Computed values

Formula  Symmetry  System  Method  Remark  Specific surface energy [J/m^2]
(001) N4Ti4V surface  I4/m  6.3 Å slab  PBEsol+SOC  doubtful: it includes the strain energy of another functional's geometry  1.7
(11-20) AlSbTeZn surface  R3m  8.7 Å slab  PET-OMAD-S (machine-learned potential)  -  0.5
Ta4AlGe  I422  (100) surface, 6.2 Å film  r2SCAN+D3(BJ)  -  3.4
(100) FeNi4Pt4 surface  I4/mmm  7.8 Å slab  WC  doubtful: it includes the strain energy of another functional's geometry  2.8
(100) Fe3Ni2Pt4 surface  C2/m  15.7 Å slab  DFT (r2SCAN)  -  2.2
InAl3P2Sb2  P3m1  (11-20) surface, 4.2 Å film  DFT (LDA)  doubtful: it includes the strain energy of another functional's geometry  0.6
(110) AgSn surface  I4/m  22.5 Å slab  PET-OMat-S (machine-learned potential)  -  0.4
(001) CoMg4 surface  C2/c  11.7 Å slab  MACE-MPA-0 (machine-learned potential)  -  0.7
(101) AlCrCu surface  P4/nmm  8.3 Å slab  DFT (PBEsol)  -  2.4
SmCoSb2  P4/nmm  (100) surface, 8.6 Å film  PET-OMat-S (machine-learned potential)  -  0.8
zircon-type ScVO4  I41/amd  (110) surface, 7.2 Å film  DFT (r2SCAN)  -  0.9
(10-10) Cu6La2P3 surface  P-62m  6.2 Å slab  hybrid DFT (HSE06)  doubtful: it includes the strain energy of another functional's geometry  1.0
(100) SZr3 surface  I-4  10.7 Å slab  DFT (PBEsol)  -  1.8
(0001) Al3Mg3Zn surface  P6_3/m  11.7 Å slab  DFT (PBEsol)  -  0.8
(110) Nb2VW surface  Fm-3m  6.7 Å slab  DFT (PBEsol)  -  2.7
(010) N2Ti3Zr surface  Amm2  3.5 Å slab  MS1  doubtful: it includes the strain energy of another functional's geometry  2.3
(010) Cd2ORb2Se2 surface  C2/m  10.6 Å slab  DFT (LDA)  doubtful: it includes the strain energy of another functional's geometry  0.5
(100) AsBaCaCdP surface  Cmc2_1  8.7 Å slab  DFT (PBEsol)  -  0.9
(110) rock salt PbPo surface  -  11.6 Å slab  hybrid DFT (HSE06)  doubtful: it includes the strain energy of another functional's geometry  0.3
Hf6Si2P  P-62m  (10-10) surface, 18.6 Å film  DFT (r2SCAN)  -  2.3
(110) CGeSi2 surface  Fmm2  13.0 Å slab  BEEF-vdW  doubtful: it includes the strain energy of another functional's geometry  1.1
L10 AuCu  P4/mmm  (101) surface, 11.1 Å film  SevenNet-0 (machine-learned potential)  -  0.9
SrFeB  P4/nmm  (100) surface, 5.5 Å film  DFT (PBEsol)  -  1.5
YNiZn3  P21/m  (010) surface, 6.0 Å film  HSE12s  doubtful: it includes the strain energy of another functional's geometry  1.2